{"compound": "low-density non-crystalline SiO2", "system": "reaction Si-O + H2O → Si-OH + H-O of one molecule with one Si-O bond, one site chosen for a low-lying TS, d(Si–O) = 1.63 Å, ∠Si–O–Si = 125°, 4 O on the attacked Si, 2 Si on the leaving O", "method": "r2SCAN on r2SCAN+rVV10 geometries", "remark": "not checked against measurements; the glass is a bond-switching model", "energy of the molecule beside the bond before it reacts (relative to the free gas and the empty glass) [eV]": -0.39}
{"compound": "methyl-terminated OSG (SiCOH) with Me/Si ≈ 0.67 (Si27C18O45H54 cell)", "system": "reaction Si-O + H2 → Si-H + H-O of one molecule with one Si-O bond, single site chosen for a low-energy transition state: bond length 1.63 Å, Si under attack with 3 O and 1 C neighbors, departing O with 2 Si neighbors and a bond angle of 134°", "method": "PBE0-D3(BJ) on r2SCAN+rVV10 geometries", "remark": "not checked against measurements; the glass is a bond-switching model", "energy of the molecule beside the bond before it reacts (relative to the free gas and the empty glass) [eV]": 0.03}
{"compound": "Si36N22C28H54 model of a-SiCN:H at 39 at% H", "system": "reaction Si-N + H2S → Si-SH + H-N of one molecule with one Si-N bond, for cleavage of one 1.79 Å bond chosen for its low final-state energy, with attack on Si bound to 4 N and the leaving N bridging 3 Si at 112° and 127° to the cleaved bond", "method": "r2SCAN+rVV10", "remark": "not checked against measurements; the glass is a bond-switching model", "energy of the molecule beside the bond before it reacts (relative to the free gas and the empty glass) [eV]": -0.42}
{"compound": "amorphous phosphosilicate with a 1:8 phosphorus-to-silicon atom ratio (represented by Si32P4O74)", "system": "reaction P-O + H2O → P-OH + H-O of one molecule with one P-O bond, one reaction site chosen for a low transition state: 1.56 Å bond, attacked P 4-fold coordinated by O, leaving O linked to 1 P and 1 Si at 153° from the bond", "method": "rev-vdW-DF2 on r2SCAN+rVV10 geometries", "remark": "not checked against measurements; the glass is a bond-switching model", "energy of the molecule beside the bond before it reacts (relative to the free gas and the empty glass) [eV]": -0.38}
{"compound": "SrTiO3 in non-crystalline form", "system": "reaction Sr-O + H2O → Sr-OH + H-O of one molecule with one Sr-O bond, at a representative 2.59 Å Sr–O bond, with the attacked Sr coordinated by 7 O, and the leaving O by 1 Ti and 3 Sr at 89°, 97° and 110° to that bond", "method": "r2SCAN on r2SCAN+rVV10 geometries", "remark": "not checked against measurements; a learned potential made the glass; other bonds change too; the search is unsure in glasses with a metal", "energy of the molecule beside the bond before it reacts (relative to the free gas and the empty glass) [eV]": 0.09}
{"compound": "HfO2 in non-crystalline form", "system": "reaction Hf-O + H2 → Hf-H + H-O of one molecule with one Hf-O bond, single representative site, r(Hf–O) = 2.17 Å, 7 O on the attacked Hf, 4 Hf on the leaving O, angles to the bond 101°/106°/130°", "method": "PBE0-D3(BJ) on r2SCAN+rVV10 geometries", "remark": "not checked against measurements; a learned potential made the glass; the search is unsure in glasses with a metal", "energy of the molecule beside the bond before it reacts (relative to the free gas and the empty glass) [eV]": 0.30}
{"compound": "amorphous SiOCN network in which 11% of the atoms are hydrogen (simulation cell Si40O40N18C10H14)", "system": "reaction Si-O + H2O → Si-OH + H-O of one molecule with one Si-O bond, r(Si–O) = 1.67 Å, θ(Si–O–Si) = 172°, one bond selected for low E_product, attacked Si CN = 3 (O) + 1 (C), leaving O CN = 2 (Si)", "method": "r2SCAN+rVV10", "remark": "not checked against measurements; the glass is a bond-switching model", "energy of the molecule beside the bond before it reacts (relative to the free gas and the empty glass) [eV]": -0.61}
{"compound": "amorphous SiBCN with 8% H (modelled as Si28B24N54C8H10)", "system": "reaction Si-C + H2O → Si-OH + H-C of one molecule with one Si-C bond, at one 2.01 Å bond picked as typical, with the attacked Si bonded to 2 N and 2 C, and the leaving C to 4 Si at angles of 91°, 115° and 117° to the bond", "method": "r2SCAN+rVV10", "remark": "not checked against measurements; the glass is a bond-switching model; this glass's gap and easiest reactions may be those of defects", "energy of the molecule beside the bond before it reacts (relative to the free gas and the empty glass) [eV]": 3.79}
{"compound": "hydrogenated amorphous silicon carbide (SiC:H) with 42% H (modelled as Si40C44H60)", "system": "reaction Si-C + HF → Si-F + H-C of one molecule with one Si-C bond, at one 1.95 Å bond picked as typical, with the attacked Si bonded to 1 H and 3 C, and the leaving C to 4 Si at angles of 108°, 109° and 110° to the bond", "method": "rev-vdW-DF2 on r2SCAN+rVV10 geometries", "remark": "not checked against measurements; the glass is a bond-switching model", "energy of the molecule beside the bond before it reacts (relative to the free gas and the empty glass) [eV]": -0.03}
{"compound": "SiO2 (amorphous, Si:OH = 6:1, model formula Si36O75H6)", "system": "reaction Si-OH + HCl → Si-Cl + H2O of one molecule with one Si-OH bond, one representative site: d(Si–O) = 1.62 Å, ∠Si–O–H = 115°, attacked Si neighbors 4 O, leaving O neighbors 1 H + 1 Si", "method": "PBE0-D3(BJ) on r2SCAN+rVV10 geometries", "remark": "not checked against measurements; the glass is a bond-switching model", "energy of the molecule beside the bond before it reacts (relative to the free gas and the empty glass) [eV]": -0.15}
{"compound": "hydrogenated amorphous silicon nitride (SiN:H) with 20% H (modelled as Si44N62H26)", "system": "reaction Si-H + HF → Si-F + H2 of one molecule with one Si-H bond, at one 1.47 Å bond picked as typical, with the attacked Si bonded to H at 1.47, N at 1.74, N at 1.75 and N at 1.77 Å, and the leaving H to 1 Si", "method": "r2SCAN+rVV10", "remark": "not checked against measurements; the glass is a bond-switching model", "energy of the molecule beside the bond before it reacts (relative to the free gas and the empty glass) [eV]": -0.79}
{"compound": "organosilicate glass (SiCOH) with CH3/Si = 1 (Si22C22O33H66 model)", "system": "reaction Si-O + H2 → Si-H + H-O of one molecule with one Si-O bond, single site chosen for a low-energy transition state: bond length 1.64 Å, Si under attack with 2 O and 2 C neighbors, departing O with 2 Si neighbors and a bond angle of 137°", "method": "r2SCAN on r2SCAN+rVV10 geometries", "remark": "not checked against measurements; the glass is a bond-switching model", "energy of the molecule beside the bond before it reacts (relative to the free gas and the empty glass) [eV]": 0.08}
{"compound": "Si46N32C26H28 model of a-SiCN:H at 21 at% H", "system": "reaction Si-H + HF → Si-F + H2 of one molecule with one Si-H bond, at one 1.49 Å Si–H bond selected for a low transition-state energy, attacked Si coordinated by 1 H, 1 N and 2 C, leaving H by 1 Si", "method": "PBE0-D3(BJ) on r2SCAN+rVV10 geometries", "remark": "not checked against measurements; the glass is a bond-switching model; other bonds change too; this glass's gap and easiest reactions may be those of defects", "energy of the molecule beside the bond before it reacts (relative to the free gas and the empty glass) [eV]": -0.37}
{"compound": "fluorosilicate glass (SiOF) with 7 atomic percent fluorine (model composition Si36F8O68)", "system": "reaction Si-O + H2 → Si-H + H-O of one molecule with one Si-O bond, one bond chosen as representative, 1.62 Å long, coordination 4 O at the attacked Si and 2 Si at the leaving O, angle at that O 142°", "method": "r2SCAN+rVV10", "remark": "not checked against measurements; the glass is a bond-switching model", "energy of the molecule beside the bond before it reacts (relative to the free gas and the empty glass) [eV]": -0.13}
{"compound": "amorphous Ga2O3", "system": "reaction Ga-O + H2O → Ga-OH + H-O of one molecule with one Ga-O bond, at one 1.79 Å bond picked for a low product, with the attacked Ga bonded to 4 O, and the leaving O to 2 Ga at an angle of 103° to the bond", "method": "r2SCAN+rVV10", "remark": "not checked against measurements; a learned potential made the glass; other bonds change too; the search is unsure in glasses with a metal", "energy of the molecule beside the bond before it reacts (relative to the free gas and the empty glass) [eV]": -1.02}
{"compound": "hydrogenated amorphous silicon (a-Si:H) containing 10% hydrogen (H12Si108 supercell)", "system": "reaction Si-Si + H2 → Si-H + H-Si of one molecule with one Si-Si bond, one scissile bond of 2.34 Å, chosen for a low-energy TS, Si under attack linked to 4 Si, leaving-group Si linked to 4 Si at 93°, 104° and 139° to the scissile bond", "method": "r2SCAN+rVV10", "remark": "not checked against measurements; a learned potential made the glass; some cells of the glass have a lower form", "energy of the molecule beside the bond before it reacts (relative to the free gas and the empty glass) [eV]": 0.23}
{"compound": "Si30B8O72 model of borosilicate glass with four B for every 15 Si", "system": "reaction B-O + H2O → B-OH + H-O of one molecule with one B-O bond, one reaction site chosen for a low transition state: 1.36 Å bond, attacked B 3-fold coordinated by O, leaving O linked to 1 B and 1 Si at 141° from the bond", "method": "rev-vdW-DF2 on r2SCAN+rVV10 geometries", "remark": "not checked against measurements; the glass is a bond-switching model", "energy of the molecule beside the bond before it reacts (relative to the free gas and the empty glass) [eV]": -0.48}
{"compound": "borophosphosilicate glass with three B and two P to 14 Si (modelled as Si28B6P4O75)", "system": "reaction P=O + NH3 → P(NH2)-OH of one molecule with one P=O bond, at one 1.45 Å bond picked as typical, with the attacked P bonded to O at 1.45, O at 1.57, O at 1.57 and O at 1.60 Å, and the double bond's O to 1 P", "method": "rev-vdW-DF2 on r2SCAN+rVV10 geometries", "remark": "not checked against measurements; the glass is a bond-switching model; other bonds change too", "energy of the molecule beside the bond before it reacts (relative to the free gas and the empty glass) [eV]": 0.31}
{"compound": "silicon-rich hydrogenated amorphous silicon nitride (SiN:H) with 13% H (modelled as Si52N56H16)", "system": "reaction Si-Si + H2O → Si-OH + H-Si of one molecule with one Si-Si bond, at one 2.34 Å bond picked as typical, with the attacked Si bonded to 3 N and 1 Si, and the leaving Si to 2 N and 2 Si at angles of 98°, 118° and 121° to the bond", "method": "PBE0-D3(BJ) on r2SCAN+rVV10 geometries", "remark": "not checked against measurements; the glass is a bond-switching model", "energy of the molecule beside the bond before it reacts (relative to the free gas and the empty glass) [eV]": 0.62}
{"compound": "amorphous silicon oxycarbide with 9% C and no H (modelled as Si42C10O64)", "system": "reaction Si-C + HF → Si-F + H-C of one molecule with one Si-C bond, at one 1.89 Å bond picked as typical, with the attacked Si bonded to 2 O and 2 C, and the leaving C to 4 Si at angles of 84°, 103° and 112° to the bond", "method": "rev-vdW-DF2 on r2SCAN+rVV10 geometries", "remark": "not checked against measurements; the glass is a bond-switching model", "energy of the molecule beside the bond before it reacts (relative to the free gas and the empty glass) [eV]": 0.24}
{"compound": "Hf2Si2O5N2 in non-crystalline form", "system": "reaction Si-N + HF → Si-F + H-N of one molecule with one Si-N bond, attack at Si bearing 2 O and 2 N, one 1.7 Å bond chosen as representative, leaving N attached to 3 Si with its other bonds 122° and 123° from it", "method": "rev-vdW-DF2 on r2SCAN+rVV10 geometries", "remark": "not checked against measurements; a learned potential made the glass; other bonds change too; the search is unsure in glasses with a metal", "energy of the molecule beside the bond before it reacts (relative to the free gas and the empty glass) [eV]": -0.79}